With r2SCAN, we obtain for Sc at the Σ5 (001) twist grain boundary in fcc Cu (substituting for Cu 1.1 Å from the boundary plane, one solute atom per 0.64 nm²) (remark: this method missed its lab check; may depend strongly on the coverage) an E_seg vs. substitutional solute in bulk Cu (E_seg < 0: segregation favored) of -0.47 eV.